{"compound": "B-Ta2O5", "space_group": "C2/c", "system": "interstitial Nb", "method": "the study of a defect in DD-RSH-CAM (with r2SCAN's lattice and size correction)", "DD-RSH-CAM donor ionization energy [eV]": 1.03, "DD-RSH-CAM acceptor transition level of the defect relative to the valence band maximum [eV]": 4.75, "depth of the deepest CTL from the closest band edge (DD-RSH-CAM functional) [eV]": 2.13}
{"compound": "GaCd₂CuSe₄", "space_group": "I4̄2m", "system": "interstitial H atom", "method": "the study of a defect in DD-RSH-CAM (with r2SCAN+rVV10's lattice and size correction)", "DD-RSH-CAM donor ionization energy [eV]": 0.27, "DD-RSH-CAM acceptor transition level of the defect relative to the valence band maximum [eV]": 1.72, "depth of the deepest CTL from the closest band edge (DD-RSH-CAM functional) [eV]": 0.27, "H⁺ interstitial formation energy for EF at the top of the valence band (DD-RSH-CAM, chemical potential set by H₂ gas) [eV]": 0.45}
{"compound": "HgAg₂GeTe₂Se₂", "space_group": "C2", "system": "Sb substituting for Ag", "method": "a hydrogen-like model (on r2SCAN+rVV10's band mass)", "remark": "a hydrogen-like estimate", "DD-RSH-CAM donor ionization energy [eV]": 0.01, "depth of the deepest CTL from the closest band edge (DD-RSH-CAM functional) [eV]": 0.03}
{"compound": "Bi₄SiSe₇", "space_group": "P3̄m1", "system": "antisite Si on the Bi sublattice", "method": "a hydrogen-like model (on r2SCAN+rVV10's band mass)", "remark": "a hydrogen-like estimate", "DD-RSH-CAM donor ionization energy [eV]": 0.00, "depth of the deepest CTL from the closest band edge (DD-RSH-CAM functional) [eV]": 0.00}
{"compound": "4H-ZnS", "system": "interstitial Ag atom", "method": "the study of a defect in DD-RSH-CAM (with r2SCAN's lattice and size correction)", "DD-RSH-CAM donor ionization energy [eV]": 0.09, "depth of the deepest CTL from the closest band edge (DD-RSH-CAM functional) [eV]": 0.09}
{"compound": "Dy₅CsS₈", "space_group": "C2/m", "system": "vacant Dy site", "method": "the study of a defect in DD-RSH-CAM (with r2SCAN+rVV10's lattice and size correction)", "remark": "4f levels left out", "DD-RSH-CAM donor ionization energy [eV]": 1.89, "DD-RSH-CAM acceptor transition level of the defect relative to the valence band maximum [eV]": 1.75, "depth of the deepest CTL from the closest band edge (DD-RSH-CAM functional) [eV]": 1.75}
{"compound": "hexagonal ZnTe", "space_group": "P6₃mc", "system": "interstitial F atom", "method": "the study of a defect in DD-RSH-CAM (with r2SCAN+rVV10's lattice and size correction)", "DD-RSH-CAM donor ionization energy [eV]": 2.56, "DD-RSH-CAM acceptor transition level of the defect relative to the valence band maximum [eV]": 0.28, "depth of the deepest CTL from the closest band edge (DD-RSH-CAM functional) [eV]": 0.28}
{"compound": "Al₂CaO₄", "space_group": "P2₁/c", "system": "Mg substituting for Al", "method": "the study of a defect in DD-RSH-CAM (with r2SCAN's lattice and size correction)", "DD-RSH-CAM donor ionization energy [eV]": 5.91, "DD-RSH-CAM acceptor transition level of the defect relative to the valence band maximum [eV]": 3.08, "depth of the deepest CTL from the closest band edge (DD-RSH-CAM functional) [eV]": 3.08}
{"compound": "ZnAg₂SiTe₄", "space_group": "I4̄", "system": "interstitial Be atom", "method": "the study of a defect in DD-RSH-CAM (with r2SCAN+rVV10's lattice and size correction)", "DD-RSH-CAM donor ionization energy [eV]": 0.70, "depth of the deepest CTL from the closest band edge (DD-RSH-CAM functional) [eV]": 0.70}
{"compound": "S₈O", "space_group": "Pca2₁", "system": "interstitial Na atom", "method": "the study of a defect in DD-RSH-CAM (with r2SCAN+rVV10's lattice and size correction)", "DD-RSH-CAM donor ionization energy [eV]": 1.31, "DD-RSH-CAM acceptor transition level of the defect relative to the valence band maximum [eV]": 3.32, "depth of the deepest CTL from the closest band edge (DD-RSH-CAM functional) [eV]": 1.31}
{"compound": "NbAgRb₂S₄", "space_group": "Fddd", "system": "Zr substituting for Nb", "method": "the study of a defect in DD-RSH-CAM (in r2SCAN+rVV10's lattice)", "DD-RSH-CAM donor ionization energy [eV]": 3.95, "DD-RSH-CAM acceptor transition level of the defect relative to the valence band maximum [eV]": 1.04, "depth of the deepest CTL from the closest band edge (DD-RSH-CAM functional) [eV]": 1.04}
{"compound": "Zn₂Cd₂Te₃Se", "space_group": "C2", "system": "vacant Zn site", "method": "the study of a defect in DD-RSH-CAM (with r2SCAN+rVV10's lattice and size correction)", "DD-RSH-CAM donor ionization energy [eV]": 1.78, "DD-RSH-CAM acceptor transition level of the defect relative to the valence band maximum [eV]": 0.57, "depth of the deepest CTL from the closest band edge (DD-RSH-CAM functional) [eV]": 0.80}
{"compound": "epsilon-InSe", "space_group": "P6̄m2", "system": "interstitial Tl atom", "method": "a hydrogen-like model (on r2SCAN+rVV10's band mass)", "remark": "a hydrogen-like estimate", "DD-RSH-CAM donor ionization energy [eV]": 0.02, "depth of the deepest CTL from the closest band edge (DD-RSH-CAM functional) [eV]": 0.02}
{"compound": "Sn₃Ti₂O₁₀", "space_group": "Cmm2", "system": "In substituting for Ti", "method": "the study of a defect in DD-RSH-CAM (with r2SCAN's lattice and size correction)", "DD-RSH-CAM donor ionization energy [eV]": 4.41, "DD-RSH-CAM acceptor transition level of the defect relative to the valence band maximum [eV]": 1.37, "depth of the deepest CTL from the closest band edge (DD-RSH-CAM functional) [eV]": 1.37}
{"compound": "ordered Mg₀.₅Cd₀.₅Te", "space_group": "P4̄m2", "system": "Li substituting for Cd", "method": "the study of a defect in DD-RSH-CAM (with r2SCAN+rVV10's lattice and size correction)", "DD-RSH-CAM donor ionization energy [eV]": 2.39, "DD-RSH-CAM acceptor transition level of the defect relative to the valence band maximum [eV]": 0.50, "depth of the deepest CTL from the closest band edge (DD-RSH-CAM functional) [eV]": 0.50}
{"compound": "In₄GeS₄", "space_group": "Pa3̄", "system": "Ir substituting for Ge", "method": "the study of a defect in DD-RSH-CAM (with r2SCAN's lattice and size correction)", "DD-RSH-CAM donor ionization energy [eV]": 0.93, "DD-RSH-CAM acceptor transition level of the defect relative to the valence band maximum [eV]": 1.70, "depth of the deepest CTL from the closest band edge (DD-RSH-CAM functional) [eV]": 0.93}
{"compound": "TaLi₅O₅", "space_group": "C2/m", "system": "Zr substituting for Ta", "method": "the study of a defect in DD-RSH-CAM (with r2SCAN's lattice and size correction)", "DD-RSH-CAM donor ionization energy [eV]": 5.30, "DD-RSH-CAM acceptor transition level of the defect relative to the valence band maximum [eV]": 2.32, "depth of the deepest CTL from the closest band edge (DD-RSH-CAM functional) [eV]": 2.32}
{"compound": "SrSI", "space_group": "C2/m", "system": "S on I's site", "method": "the study of a defect in DD-RSH-CAM (with r2SCAN+rVV10's lattice and size correction)", "DD-RSH-CAM donor ionization energy [eV]": 3.24, "DD-RSH-CAM acceptor transition level of the defect relative to the valence band maximum [eV]": 1.75, "depth of the deepest CTL from the closest band edge (DD-RSH-CAM functional) [eV]": 1.75}
{"compound": "RhSbTe", "space_group": "P2₁3", "system": "interstitial H atom", "method": "a hydrogen-like model (on r2SCAN+rVV10's band mass)", "remark": "a hydrogen-like estimate", "DD-RSH-CAM donor ionization energy [eV]": 0.03, "depth of the deepest CTL from the closest band edge (DD-RSH-CAM functional) [eV]": 0.03}
{"compound": "ordered In₀.₈₇₅Al₀.₁₂₅As", "space_group": "F4̄3m", "system": "Ga substituting for As", "method": "the study of a defect in DD-RSH-CAM (with r2SCAN+rVV10's lattice and size correction)", "DD-RSH-CAM donor ionization energy [eV]": 0.46, "DD-RSH-CAM acceptor transition level of the defect relative to the valence band maximum [eV]": 0.72, "depth of the deepest CTL from the closest band edge (DD-RSH-CAM functional) [eV]": 0.33}
{"compound": "InGa3As4", "space_group": "P-43m", "system": "As on Ga's site", "method": "the study of a defect in DD-RSH-CAM (with r2SCAN+rVV10's lattice and size correction)", "DD-RSH-CAM donor ionization energy [eV]": 0.32, "depth of the deepest CTL from the closest band edge (DD-RSH-CAM functional) [eV]": 0.49}
{"compound": "MgAl2O4 spinel", "space_group": "Fd-3m", "system": "interstitial Al", "method": "a hydrogen-like model (on r2SCAN's band mass)", "remark": "a hydrogen-like estimate", "DD-RSH-CAM donor ionization energy [eV]": 0.09}
{"compound": "Zn₃SeS₂", "space_group": "Cc", "system": "Zn self-interstitial", "method": "the study of a defect in DD-RSH-CAM (with r2SCAN's lattice and size correction)", "DD-RSH-CAM donor ionization energy [eV]": 0.70, "depth of the deepest CTL from the closest band edge (DD-RSH-CAM functional) [eV]": 0.70}
{"compound": "ZnAl4S7", "space_group": "Pmn21", "system": "S on Al's site", "method": "the study of a defect in DD-RSH-CAM (on r2SCAN+rVV10's structures)", "DD-RSH-CAM donor ionization energy [eV]": 3.94, "DD-RSH-CAM acceptor transition level of the defect relative to the valence band maximum [eV]": 1.28, "depth of the deepest CTL from the closest band edge (DD-RSH-CAM functional) [eV]": 2.05}